Task: estimate the r2SCAN result for TiCoRuZn (space group P4mm).
Answer: R at λ = 450 nm 56 %, R at λ = 550 nm 53 %, R at λ = 633 nm 52 % and R at λ = 650 nm 53 %

Q: What does r²SCAN+rVV10 shifted to the HSE06 gap give for Ge3SCl4 (space group Cc)?
A: The refractive index at 589 nm for light polarized along c is 2.18, the refractive index at 589 nm normal to the bc plane is 2.34 and the refractive index for 589 nm light polarised parallel to the b-axis is 2.42.

Q: What does r²SCAN+rVV10 give for C2H10Ga2Ge4N2O12 (space group P-1)?
A: The modulus of elasticity in shear is 23.8 GPa, the Young's modulus (Y) is 60.8 GPa, the transverse contraction ratio is 0.28, the ρ is 3.51 g/cm³, the bulk modulus (K) is 38.5 GPa and the universal anisotropy index A^U is 2.4.

Task: estimate the r2SCAN result for Ca3Pt7Si2 (space group R-3m).
Answer: electric field gradient (EFG) V_zz at silicon nuclei -3.16 ×10²¹ V/m² and electric field gradient asymmetry η at the silicon nucleus 0.00

Q: What does r²SCAN+rVV10 give for HgInAlSe4 (space group I-4)?
A: The hole eff. mass (ab plane) is 0.76 m_0 and the hole eff. mass (c direction) is 0.82 m_0.

Q: What does r²SCAN+rVV10 give for Na4P2Se6 (space group Cmce)?
A: The mean atoms-in-molecules (AIM) basin volume for Na is 10.4 Å^3, the mean atoms-in-molecules (AIM) basin volume for P is 14.7 Å^3 and the mean atoms-in-molecules (AIM) basin volume for Se is 39.3 Å^3.

Q: What does r²SCAN+rVV10 give for BiIn3Br6 (space group P21/c)?
A: The shortest Bi–Br distance is 2.87 Å and the shortest In–Br distance is 3.14 Å.

Q: What does r2SCAN give for ScHf2Si2 (space group P4/mbm)?
A: The scandium 3d density of states at the Fermi energy per eV per scandium atom is 0.92, the hafnium 5d density of states at the Fermi energy per eV per hafnium atom is 0.87 and the silicon 3p density of states at the Fermi energy per eV per silicon atom is 0.13.

Q: What does r2SCAN give for Ni3In4 (space group C2/m)?
A: The C11 is 119 GPa, the C12 is 57.8 GPa, the C13 is 80.7 GPa, the C22 is 134 GPa, the C23 is 73.5 GPa and the C33 is 139 GPa.

Task: estimate the r²SCAN+U result for MnGaTeO6 (space group C2/c).
Answer: 5s orbital population per Te atom (occupied states) 0.7, Te 5s-band center vs. VBM (occupied states) -9.98 eV, 5p orbital population per Te atom (occupied states) 1.2, Te 5p-band center vs. VBM (occupied states) -5.88 eV, 2p orbital population per O atom (occupied states) 5.0 and O 2p-band center vs. VBM (occupied states) -3.13 eV

Task: estimate the r2SCAN result for Ca2Rh4GeP3 (space group P-4m2).
Answer: modulus of elasticity in shear 54.9 GPa, Young's modulus (Y) 146 GPa, transverse contraction ratio 0.33, ρ 6.68 g/cm³, bulk modulus (K) 146 GPa and universal anisotropy index A^U 0.13

Q: What does r2SCAN give for CoIr2Ga3 (space group P4/mmm)?
A: The ε_2^inter(3 eV) is 13 and the ε_2^inter(5 eV) is 8.2.

Task: estimate the r2SCAN result for V6FeCo (space group P4/mmm).
Answer: Re ε_r at 633 nm wavelength -7.4 and dielectric loss factor ε″ at 633 nm wavelength 41

Task: estimate the r²SCAN+rVV10 result for CrW2Se4S2 (space group Pc).
Answer: density of states at the Fermi level 0.22 per eV per atom

Q: What does r2SCAN give for Ca2IrCuAl4 (space group Amm2)?
A: The Re ε_r at 633 nm wavelength is -3.9 and the dielectric loss factor ε″ at 633 nm wavelength is 12.

Task: estimate the r2SCAN result for BaCo2S3 (space group Cmcm).
Answer: modulus of elasticity in shear 15.8 GPa, Young's modulus (Y) 41.6 GPa, transverse contraction ratio 0.32, ρ 4.40 g/cm³, bulk modulus (K) 34.4 GPa and universal anisotropy index A^U 0.74

Q: What does r2SCAN give for PuGa2 (space group P6/mmm)?
A: The free-carrier plasma energy without interband screening is 3.36 eV, the energy of the lowest-lying plasmon is 13.49 eV, the plasmonic quality factor −ε_1/ε_2 at 633 nm is 0.00, the solar absorptance of an opaque sample is 52 %, the visible transmittance T_vis at a film thickness of 10 nm is 37 % and the width of the energy range where the principal components of Re ε differ in sign is 0.00 eV.

Q: What does r²SCAN+rVV10 give for Ta2MoTe6 (space group Cm)?
A: The electric field gradient (EFG) V_zz at tantalum nuclei is -19.5 ×10²¹ V/m², the electric field gradient asymmetry η at the tantalum nucleus is 0.02, the unsigned quadrupole coupling constant (QCC) of Ta is 1498 MHz, the position of the highest-frequency peak in the tantalum NQR spectrum is 321 MHz, the electric field gradient (EFG) V_zz at molybdenum nuclei is -7.75 ×10²¹ V/m² and the electric field gradient asymmetry η at the molybdenum nucleus is 0.07.

Task: estimate the r²SCAN+rVV10 result for Sr3SbAs (space group P21/c).
Answer: bulk modulus K 34 GPa

Task: estimate the r2SCAN result for ScMoC2 (space group P63/mmc).
Answer: product of resistivity and electron mean free path along the least favourable axis 27.5 ×10⁻¹⁶ Ω m²

Task: estimate the r2SCAN result for PuMn2Si2 (space group I4/mmm).
Answer: average partial charge on plutonium by Bader partitioning 1.32 e, average partial charge on manganese by Bader partitioning 0.32 e and average partial charge on silicon by Bader partitioning -0.98 e

Task: estimate the r2SCAN result for Y2Pd2Al (space group C2/c).
Answer: width of the energy range where the principal components of Re ε differ in sign 0.00 eV and mean imaginary part of the interband dielectric function from 800 to 2500 nm 45

Q: What does r2SCAN give for ZnSc2GeO6 (space group R3)?
A: The ab-plane effective electron mass is 0.58 m_0 and the electron effective mass along c is 0.47 m_0.

Task: estimate the r2SCAN result for MgCuGe (space group I4/mmm).
Answer: electric field gradient (EFG) V_zz at magnesium nuclei -0.86 ×10²¹ V/m², electric field gradient asymmetry η at the magnesium nucleus 0.00, unsigned quadrupole coupling constant (QCC) of Mg 4.13 MHz, position of the highest-frequency peak in the magnesium NQR spectrum 1.24 MHz, electric field gradient (EFG) V_zz at copper nuclei -1.13 ×10²¹ V/m² and electric field gradient asymmetry η at the copper nucleus 0.12